Computed values

Formula & Space group & System & Functional & Remark & Result \\
\hline
Ag$_{3}$Au$_{4}$ & Immm, No. 71 & (001)-oriented surface, thickness t = 10.0 Å & DFT-HSE06 & - & near-Fermi-level density of states (DOS, window half-width ≈ 0.2 eV) 0.257 states/eV per atom \\
CuFe$_{2}$Zr$_{3}$ & - & (110)-cut slab, with a thickness of about 9 Å & DFT-r2SCAN & - & near-Fermi-level density of states (DOS, window half-width ≈ 0.2 eV) 0.758 states/eV per atom \\
MgPdY & - & (001)-cut slab, ~13 Å thick, indexed on the ordered crystal's axes, outermost Y replaced by La & DFT-r2SCAN & - & near-Fermi-level density of states (DOS, window half-width ≈ 0.2 eV) 0.714 states/eV per atom \\
IrPtGe4 & - & (110) film, about 8 Å thick, with Ru for the outermost Ir & DFT-PBEsol & - & near-Fermi-level density of states (DOS, window half-width ≈ 0.2 eV) 0.520 states/eV per atom \\
FPRuSr & P4/nmm, No. 129 & (100)-oriented surface, thickness t = 10.0 Å & rev-vdW-DF2 & - & near-Fermi-level density of states (DOS, window half-width ≈ 0.2 eV) 0.292 states/eV per atom \\
ErV2Ga4 & I4/mmm & (101) surface, 4.0 Å film & DFT-PBEsol & - & near-Fermi-level density of states (DOS, window half-width ≈ 0.2 eV) 1.663 states/eV per atom; spin polarization P close to the Fermi level -48.12 %; maximum local spin moment 2.555 Bohr magnetons \\
Hf$_{2}$TaTe$_{6}$ & C2/m, No. 12 & - & r²SCAN+D3(BJ) & - & near-Fermi-level density of states (DOS, window half-width ≈ 0.2 eV) 0.414 states/eV per atom \\
Ir$_{8}$Rh & I4/mmm, No. 139 & (100)-oriented surface, thickness t = 12.2 Å & DFT-PBEsol & - & near-Fermi-level density of states (DOS, window half-width ≈ 0.2 eV) 1.251 states/eV per atom \\
SrMgAuAg & R3m & (11-20) surface, 14.0 Å film & v2-sregTM & - & near-Fermi-level density of states (DOS, window half-width ≈ 0.2 eV) 0.465 states/eV per atom \\
AlCu$_{2}$Pt & F$\bar{4}$3m, No. 216 & - & HSE12s & - & near-Fermi-level density of states (DOS, window half-width ≈ 0.2 eV) 0.249 states/eV per atom; avg. Fermi velocity v$_{F}$ 12.90 10⁵ m/s \\
Mn$_{3}$Rh & - & (111)-cut slab, about 8 Å thick, with iridium in place of the outermost manganese & HSEsol & doubtful & near-Fermi-level density of states (DOS, window half-width ≈ 0.2 eV) 0.677 states/eV per atom \\
AlAu & Pnma, No. 62 & (010)-oriented surface, thickness t = 3.5 Å & DFT-r2SCAN & doubtful & near-Fermi-level density of states (DOS, window half-width ≈ 0.2 eV) 0.407 states/eV per atom \\
C$_{4}$V$_{3}$Zr & R$\bar{3}$m, No. 166 & - & r²SCAN+SOC & - & near-Fermi-level density of states (DOS, window half-width ≈ 0.2 eV) 0.479 states/eV per atom \\
AsSn$_{3}$Te$_{2}$ & C2/m, No. 12 & - & WC & - & near-Fermi-level density of states (DOS, window half-width ≈ 0.2 eV) 0.503 states/eV per atom \\
V7Rh & I4/mmm & - & r²SCAN+SOC & - & near-Fermi-level density of states (DOS, window half-width ≈ 0.2 eV) 0.856 states/eV per atom \\
monoclinic Bi$_{2}$Rh & - & (010)-oriented surface, thickness t = 13.6 Å & r²SCAN+SOC & - & near-Fermi-level density of states (DOS, window half-width ≈ 0.2 eV) 0.467 states/eV per atom \\
Al$_{5}$Co$_{2}$Ta & I4/mmm, No. 139 & - & PBEsol+SOC & - & near-Fermi-level density of states (DOS, window half-width ≈ 0.2 eV) 0.219 states/eV per atom \\
Bi$_{4}$Pt$_{2}$Rh & C2/m, No. 12 & (001)-oriented surface, thickness t = 12.1 Å & vdW-DF2 & - & near-Fermi-level density of states (DOS, window half-width ≈ 0.2 eV) 0.584 states/eV per atom \\
CoPt$_{2}$Zr & I4/mmm, No. 139 & - & AM05 & - & near-Fermi-level density of states (DOS, window half-width ≈ 0.2 eV) 0.884 states/eV per atom; avg. Fermi velocity v$_{F}$ 2.543 10⁵ m/s; spin polarization P close to the Fermi level -57.47 %; maximum local spin moment 1.359 Bohr magnetons \\
Ir$_{3}$Ru$_{2}$Zn & P4/mmm, No. 123 & (110)-oriented surface, thickness t = 7.6 Å & TASK & - & near-Fermi-level density of states (DOS, window half-width ≈ 0.2 eV) 1.040 states/eV per atom \\
MgRh$_{5}$Zn$_{4}$ & P4/mmm, No. 123 & - & DFT-r2SCAN & - & near-Fermi-level density of states (DOS, window half-width ≈ 0.2 eV) 0.588 states/eV per atom \\
Ga$_{4}$LaTi$_{2}$ & I4/mmm, No. 139 & (101)-oriented surface, thickness t = 12.7 Å & DFT-HSE06 & - & near-Fermi-level density of states (DOS, window half-width ≈ 0.2 eV) 0.583 states/eV per atom \\
AlCr & P4/nmm, No. 129 & (100)-oriented surface, thickness t = 11.9 Å & HSEsol & - & near-Fermi-level density of states (DOS, window half-width ≈ 0.2 eV) 0.413 states/eV per atom \\
Ge$_{4}$Ir$_{2}$Ni & C2/m, No. 12 & - & HISS & - & near-Fermi-level density of states (DOS, window half-width ≈ 0.2 eV) 0.226 states/eV per atom \\
AuGaZr$_{4}$ & P4/mcc, No. 124 & (101)-oriented surface, thickness t = 8.4 Å & r²SCAN+SOC & - & near-Fermi-level density of states (DOS, window half-width ≈ 0.2 eV) 0.966 states/eV per atom \\
InLaPdPt & P6$_{3}$mc, No. 186 & (10$\bar{1}$0)-oriented surface, thickness t = 12.0 Å & DFT-HSE06 & - & near-Fermi-level density of states (DOS, window half-width ≈ 0.2 eV) 0.505 states/eV per atom \\
LaRhGe2 & Cmcm & (001) surface, 6.5 Å film & vdW-DF2 & - & near-Fermi-level density of states (DOS, window half-width ≈ 0.2 eV) 0.608 states/eV per atom \\
Nb$_{5}$Ta$_{4}$ & P$\bar{3}$m1, No. 164 & (10$\bar{1}$0)-oriented surface, thickness t = 8.0 Å & DFT-PBEsol & - & near-Fermi-level density of states (DOS, window half-width ≈ 0.2 eV) 1.288 states/eV per atom \\
Rh$_{2}$Ta & I4$_{1}$/amd, No. 141 & (001)-oriented surface, thickness t = 12.0 Å & optB86b-vdW & - & near-Fermi-level density of states (DOS, window half-width ≈ 0.2 eV) 0.588 states/eV per atom \\
AuAgIn & I4mm & - & DFT-HSE06 & - & near-Fermi-level density of states (DOS, window half-width ≈ 0.2 eV) 0.203 states/eV per atom \\
AgCu2Al & Pmmn & (100) surface, 8.6 Å film & DFT-PBEsol & - & near-Fermi-level density of states (DOS, window half-width ≈ 0.2 eV) 0.376 states/eV per atom \\
CGe$_{3}$Sn$_{2}$ & Imm2, No. 44 & - & PBEsol+D3 & - & near-Fermi-level density of states (DOS, window half-width ≈ 0.2 eV) 0.135 states/eV per atom \\